{"compound": "tetragonal TiTaN₂ (titanium tantalum nitride)", "space_group": "I4₁/amd, no. 141", "system": "germanium diffusing by the vacancy mechanism, ordered-alloy cell, substitutional defect at N as a complex with a N monovacancy", "method": "optB86b-vdW on r2SCAN geometries", "remark": "the same calculation in r2SCAN missed its lab check; diffusion in real samples may be far faster", "activation energy of diffusion with equilibrium vacancies (against N2) [eV]": 4.65}
{"compound": "tetragonal Ti₂N (titanium nitride)", "space_group": "P4₂/mnm, no. 136", "system": "hafnium diffusing by the vacancy mechanism, Ti sublattice, paired with V_Ti, rich limits at the elemental references or the onset of spontaneous vacancy formation, other compounds not considered", "method": "r²SCAN", "remark": "this method missed its lab check; diffusion in real samples may be far faster", "activation energy of diffusion with equilibrium vacancies (Ti-rich) [eV]": 6.14, "activation energy of diffusion with equilibrium vacancies (N-rich) [eV]": 3.94}
{"compound": "Ta2AlC", "space_group": "P63/mmc", "system": "Ag migration by the vacancy mechanism, on Al's site, paired with a vacancy of Al", "method": "r²SCAN", "remark": "this method missed its lab check; diffusion in real samples may be far faster", "activation energy of diffusion with equilibrium vacancies (against bulk Al) [eV]": 3.74}
{"compound": "Ir", "space_group": "Fm-3m", "system": "Y migration by the vacancy mechanism, on Ir's site, paired with a vacancy of Ir", "method": "optB86b-vdW on r2SCAN geometries", "remark": "the same calculation in r2SCAN missed its lab check on differences between solutes", "activation energy of diffusion with equilibrium vacancies [eV]": 3.78, "activation energy of diffusion at a fixed vacancy concentration [eV]": 2.03}
{"compound": "cubic Ru-Ti compound RuTi", "space_group": "Pm3̄m, no. 221", "system": "niobium diffusing by the vacancy mechanism, Ti sublattice, paired with V_Ti, rich limits at the elemental references or the onset of spontaneous vacancy formation, other compounds not considered", "method": "optB86b-vdW on r2SCAN geometries", "remark": "the same calculation in r2SCAN missed its lab check; diffusion in real samples may be far faster", "activation energy of diffusion with equilibrium vacancies (Ru-rich) [eV]": 4.71, "activation energy of diffusion with equilibrium vacancies (Ti-rich) [eV]": 6.24}
{"compound": "trigonal Ni-Al compound Ni₂Al₃", "space_group": "P3̄m1, no. 164", "system": "gold diffusing by the vacancy mechanism, Al sublattice, paired with V_Al, rich limits at the elemental references or the onset of spontaneous vacancy formation, other compounds not considered", "method": "r²SCAN", "remark": "this method missed its lab check; diffusion in real samples may be far faster", "activation energy of diffusion with equilibrium vacancies (Ni-rich) [eV]": 2.98, "activation energy of diffusion with equilibrium vacancies (Al-rich) [eV]": 4.05}
{"compound": "tetragonal Ru-Al compound Ru₂Al₃", "space_group": "I4/mmm, no. 139", "system": "zirconium diffusing by the vacancy mechanism, Zr_Ru + V_Ru start, lowest-energy pair with Zr on the Al site, rich limits from the elemental phases or spontaneous vacancy formation, competing phases ignored", "method": "PBEsol on r2SCAN geometries", "remark": "the same calculation in r2SCAN missed its lab check; diffusion in real samples may be far faster", "activation energy of diffusion with equilibrium vacancies (Ru-rich) [eV]": 5.22, "activation energy of diffusion with equilibrium vacancies (Al-rich) [eV]": 3.54}
{"compound": "cubic Os-Al compound OsAl", "space_group": "Pm3̄m, no. 221", "system": "tin diffusing by the vacancy mechanism, Os sublattice, paired with V_Os, rich limits at the elemental references or the onset of spontaneous vacancy formation, other compounds not considered", "method": "RPBE on r2SCAN geometries", "remark": "the same calculation in r2SCAN missed its lab check; an upper bound; diffusion in real samples may be far faster", "activation energy of diffusion with equilibrium vacancies (Os-rich) [eV]": 3.94, "activation energy of diffusion with equilibrium vacancies (Al-rich) [eV]": 3.21}
{"compound": "orthorhombic MoN (molybdenum nitride)", "space_group": "Pnma, no. 62", "system": "vanadium diffusing by the vacancy mechanism, on the Mo site, paired with a V_Mo, axes b < c < a, rich limits from the pure elements or spontaneous vacancy formation, competing phases ignored", "method": "PBEsol on r2SCAN geometries", "remark": "the same calculation in r2SCAN missed its lab check; the perfect host can distort, which makes this less sure; diffusion in real samples may be far faster", "activation energy of diffusion with equilibrium vacancies (Mo-rich) [eV]": 3.73, "activation energy of diffusion with equilibrium vacancies (N-rich) [eV]": 2.66}
{"compound": "hexagonal WC (tungsten carbide)", "space_group": "P6̄m2, no. 187", "system": "titanium diffusing by the vacancy mechanism, W sublattice, paired with V_W, rich limits at the elemental references or the onset of spontaneous vacancy formation, other compounds not considered", "method": "optB86b-vdW on r2SCAN geometries", "remark": "the same calculation in r2SCAN missed its lab check; may not be converged with the cell's size; diffusion in real samples may be far faster", "activation energy of diffusion with equilibrium vacancies (W-rich) [eV]": 9.96, "activation energy of diffusion with equilibrium vacancies (C-rich) [eV]": 9.47}
{"compound": "hexagonal VN (vanadium nitride)", "space_group": "P6̄m2, no. 187", "system": "magnesium diffusing by the vacancy mechanism, substitutional on the V site, paired with a V vacancy, chemical potentials limited by the elemental phases or spontaneous vacancy formation, competing compounds neglected", "method": "optB86b-vdW on r2SCAN geometries", "remark": "the same calculation in r2SCAN missed its lab check; a structure wasn't relaxed in its final electronic state; diffusion in real samples may be far faster", "activation energy of diffusion with equilibrium vacancies (V-rich) [eV]": 6.69, "activation energy of diffusion with equilibrium vacancies (N-rich) [eV]": 3.95}
{"compound": "cubic Pt-Al compound PtAl₂", "space_group": "Fm3̄m, no. 225", "system": "molybdenum diffusing by the vacancy mechanism, Al sublattice, paired with V_Al, rich limits at the elemental references or the onset of spontaneous vacancy formation, other compounds not considered", "method": "optB86b-vdW on r2SCAN geometries", "remark": "the same calculation in r2SCAN missed its lab check; diffusion in real samples may be far faster", "activation energy of diffusion with equilibrium vacancies (Pt-rich) [eV]": 2.38, "activation energy of diffusion with equilibrium vacancies (Al-rich) [eV]": 3.70}
{"compound": "cubic Ni-Al compound NiAl", "space_group": "Pm3̄m, no. 221", "system": "calcium diffusing by the vacancy mechanism, Ca_Ni + V_Ni start, lowest-energy pair with Ca on the Al site, rich limits from the elemental phases or spontaneous vacancy formation, competing phases ignored", "method": "optB86b-vdW on r2SCAN geometries", "remark": "the same calculation in r2SCAN missed its lab check; may not be converged with the cell's size; an upper bound; diffusion in real samples may be far faster", "activation energy of diffusion with equilibrium vacancies (Ni-rich) [eV]": 3.42, "activation energy of diffusion with equilibrium vacancies (Al-rich) [eV]": 2.36}
{"compound": "cubic Ru-Al compound RuAl", "space_group": "Pm3̄m, no. 221", "system": "osmium diffusing by the vacancy mechanism, Ru sublattice, paired with V_Ru, rich limits at the elemental references or the onset of spontaneous vacancy formation, other compounds not considered", "method": "optB86b-vdW on r2SCAN geometries", "remark": "the same calculation in r2SCAN missed its lab check; diffusion in real samples may be far faster", "activation energy of diffusion with equilibrium vacancies (Ru-rich) [eV]": 4.16, "activation energy of diffusion with equilibrium vacancies (Al-rich) [eV]": 2.91}
{"compound": "orthorhombic RhSi (rhodium silicide)", "space_group": "Pnma, no. 62", "system": "gold diffusing by the vacancy mechanism, at a Si lattice site with a paired Si vacancy, cell axes ordered b < a < c, rich limits bounded by the pure elements or by spontaneously forming vacancies, no competing compounds included", "method": "optB86b-vdW on r2SCAN geometries", "remark": "the same calculation in r2SCAN missed its lab check; diffusion in real samples may be far faster", "activation energy of diffusion with equilibrium vacancies (Rh-rich) [eV]": 1.79, "activation energy of diffusion with equilibrium vacancies (Si-rich) [eV]": 3.35}
{"compound": "Ni2Si", "space_group": "Pnma", "system": "Na migration by the vacancy mechanism, on Ni's site, paired with a vacancy of Ni, axes b < a < c, rich limits set by the pure elements or spontaneous vacancies, ignoring other compounds", "method": "RPBE on r2SCAN geometries", "remark": "the same calculation in r2SCAN missed its lab check; diffusion in real samples may be far faster", "activation energy of diffusion with equilibrium vacancies (Ni-rich) [eV]": 2.18, "activation energy of diffusion with equilibrium vacancies (Si-rich) [eV]": 1.41}
{"compound": "NbN", "space_group": "P-6m2", "system": "Na migration by the vacancy mechanism, on Nb's site, paired with a vacancy of Nb, rich limits set by the pure elements or spontaneous vacancies, ignoring other compounds", "method": "optB86b-vdW on r2SCAN geometries", "remark": "the same calculation in r2SCAN missed its lab check; a structure wasn't relaxed in its final electronic state; diffusion in real samples may be far faster", "activation energy of diffusion with equilibrium vacancies (Nb-rich) [eV]": 5.66, "activation energy of diffusion with equilibrium vacancies (N-rich) [eV]": 2.98}
{"compound": "hexagonal ZrB₂ (zirconium boride)", "space_group": "P6/mmm, no. 191", "system": "indium diffusing by the vacancy mechanism, Zr sublattice, paired with V_Zr, rich limits at the elemental references or the onset of spontaneous vacancy formation, other compounds not considered", "method": "RPBE on r2SCAN geometries", "remark": "the same calculation in r2SCAN missed its lab check; may not be converged with the cell's size; diffusion in real samples may be far faster", "activation energy of diffusion with equilibrium vacancies (Zr-rich) [eV]": 9.94, "activation energy of diffusion with equilibrium vacancies (B-rich) [eV]": 6.95}
{"compound": "cubic Mo-Al compound Mo₃Al", "space_group": "Pm3̄n, no. 223", "system": "lanthanum diffusing by the vacancy mechanism, Mo sublattice, paired with V_Mo, rich limits at the elemental references or the onset of spontaneous vacancy formation, other compounds not considered", "method": "PBEsol on r2SCAN geometries", "remark": "the same calculation in r2SCAN missed its lab check; diffusion in real samples may be far faster", "activation energy of diffusion with equilibrium vacancies (Mo-rich) [eV]": 5.71, "activation energy of diffusion with equilibrium vacancies (Al-rich) [eV]": 5.39}
{"compound": "orthorhombic IrSi (iridium silicide)", "space_group": "Pnma, no. 62", "system": "beryllium diffusing by the vacancy mechanism, at a Si lattice site with a paired Si vacancy, cell axes ordered b < a < c, rich limits bounded by the pure elements or by spontaneously forming vacancies, no competing compounds included", "method": "r²SCAN", "remark": "this method missed its lab check; diffusion in real samples may be far faster", "activation energy of diffusion with equilibrium vacancies (Ir-rich) [eV]": 2.77, "activation energy of diffusion with equilibrium vacancies (Si-rich) [eV]": 4.24}
{"compound": "cubic NiSi₂ (nickel silicide)", "space_group": "Fm3̄m, no. 225", "system": "migration of the nickel vacancy, self-diffusion, rich conditions limited only by precipitation of the pure elements or spontaneous vacancies, not by secondary compounds", "method": "optB86b-vdW on r2SCAN geometries", "remark": "the same calculation in r2SCAN missed its lab check; diffusion in real samples may be far faster", "activation energy of diffusion with equilibrium vacancies (Ni-rich) [eV]": 5.17, "activation energy of diffusion with equilibrium vacancies (Si-rich) [eV]": 4.18}
{"compound": "ScAl", "space_group": "Pm-3m", "system": "Os migration by the vacancy mechanism, on Al's site, paired with a vacancy of Al, rich limits set by the pure elements or spontaneous vacancies, ignoring other compounds", "method": "optB86b-vdW on r2SCAN geometries", "remark": "the same calculation in r2SCAN missed its lab check; diffusion in real samples may be far faster", "activation energy of diffusion with equilibrium vacancies (Sc-rich) [eV]": 3.22, "activation energy of diffusion with equilibrium vacancies (Al-rich) [eV]": 4.17}
{"compound": "hexagonal Ti₂AlN (titanium aluminum nitride)", "space_group": "P6₃/mmc, no. 194", "system": "beryllium diffusing by the vacancy mechanism, replacing aluminum, with an aluminum-site vacancy as its partner", "method": "r²SCAN", "remark": "this method missed its lab check; diffusion in real samples may be far faster", "activation energy of diffusion with equilibrium vacancies (against bulk Al) [eV]": 4.09}
{"compound": "cubic ZrN (zirconium nitride)", "space_group": "Fm3̄m, no. 225", "system": "iron diffusing by the vacancy mechanism, Zr sublattice, paired with V_Zr, rich limits at the elemental references or the onset of spontaneous vacancy formation, other compounds not considered", "method": "PBEsol on r2SCAN geometries", "remark": "the same calculation in r2SCAN missed its lab check; diffusion in real samples may be far faster", "activation energy of diffusion with equilibrium vacancies (Zr-rich) [eV]": 5.88, "activation energy of diffusion with equilibrium vacancies (N-rich) [eV]": 2.90}
{"compound": "W", "space_group": "Pm-3n", "system": "Ag migration by the vacancy mechanism, on W's site, paired with a vacancy of W", "method": "PBEsol on r2SCAN geometries", "remark": "the same calculation in r2SCAN missed its lab check on differences between solutes", "activation energy of diffusion with equilibrium vacancies [eV]": 6.48, "activation energy of diffusion at a fixed vacancy concentration [eV]": 2.73}
{"compound": "orthorhombic TiSi₂ (titanium silicide)", "space_group": "Cmcm, no. 63", "system": "tungsten diffusing by the vacancy mechanism, on the Ti site, paired with a V_Ti, axes a < c < b, rich limits from the pure elements or spontaneous vacancy formation, competing phases ignored", "method": "r²SCAN", "remark": "this method missed its lab check; an upper bound; diffusion in real samples may be far faster", "activation energy of diffusion with equilibrium vacancies (Ti-rich) [eV]": 7.87, "activation energy of diffusion with equilibrium vacancies (Si-rich) [eV]": 6.46}
{"compound": "CoSi2", "space_group": "Fm-3m", "system": "Y migration by the vacancy mechanism, on Co's site, paired with a vacancy of Co, rich limits set by the pure elements or spontaneous vacancies, ignoring other compounds", "method": "RPBE on r2SCAN geometries", "remark": "the same calculation in r2SCAN missed its lab check; diffusion in real samples may be far faster", "activation energy of diffusion with equilibrium vacancies (Co-rich) [eV]": 2.95, "activation energy of diffusion with equilibrium vacancies (Si-rich) [eV]": 1.71}
{"compound": "hexagonal TaN (tantalum nitride)", "space_group": "P6̄m2, no. 187", "system": "calcium diffusing by the vacancy mechanism, Ta sublattice, paired with V_Ta, rich limits at the elemental references or the onset of spontaneous vacancy formation, other compounds not considered", "method": "RPBE on r2SCAN geometries", "remark": "the same calculation in r2SCAN missed its lab check; a structure wasn't relaxed in its final electronic state; diffusion in real samples may be far faster", "activation energy of diffusion with equilibrium vacancies (Ta-rich) [eV]": 5.81, "activation energy of diffusion with equilibrium vacancies (N-rich) [eV]": 3.92}
{"compound": "TiSi", "space_group": "Pnma", "system": "Fe migration by the vacancy mechanism, on Ti's site, paired with a vacancy of Ti, axes b < c < a, rich limits set by the pure elements or spontaneous vacancies, ignoring other compounds", "method": "r²SCAN", "remark": "this method missed its lab check; diffusion in real samples may be far faster", "activation energy of diffusion with equilibrium vacancies (Ti-rich) [eV]": 6.30, "activation energy of diffusion with equilibrium vacancies (Si-rich) [eV]": 4.69}
{"compound": "hexagonal HfB₂ (hafnium boride)", "space_group": "P6/mmm, no. 191", "system": "silver diffusing by the vacancy mechanism, Hf sublattice, paired with V_Hf, rich limits at the elemental references or the onset of spontaneous vacancy formation, other compounds not considered", "method": "PBEsol on r2SCAN geometries", "remark": "the same calculation in r2SCAN missed its lab check; may not be converged with the cell's size; diffusion in real samples may be far faster", "activation energy of diffusion with equilibrium vacancies (Hf-rich) [eV]": 10.33, "activation energy of diffusion with equilibrium vacancies (B-rich) [eV]": 7.09}
{"compound": "cubic Ni₃Si (nickel silicide)", "space_group": "Pm3̄m, no. 221", "system": "zirconium diffusing by the vacancy mechanism, Ni sublattice, paired with V_Ni, rich limits at the elemental references or the onset of spontaneous vacancy formation, other compounds not considered", "method": "optB86b-vdW on r2SCAN geometries", "remark": "the same calculation in r2SCAN missed its lab check; diffusion in real samples may be far faster", "activation energy of diffusion with equilibrium vacancies (Ni-rich) [eV]": 2.12, "activation energy of diffusion with equilibrium vacancies (Si-rich) [eV]": 1.52}
{"compound": "tetragonal WSi₂ (tungsten silicide)", "space_group": "I4/mmm, no. 139", "system": "iridium diffusing by the vacancy mechanism, W sublattice, paired with V_W, rich limits at the elemental references or the onset of spontaneous vacancy formation, other compounds not considered", "method": "PBEsol on r2SCAN geometries", "remark": "the same calculation in r2SCAN missed its lab check; may not be converged with the cell's size; an upper bound; diffusion in real samples may be far faster", "activation energy of diffusion with equilibrium vacancies (W-rich) [eV]": 9.48, "activation energy of diffusion with equilibrium vacancies (Si-rich) [eV]": 8.14}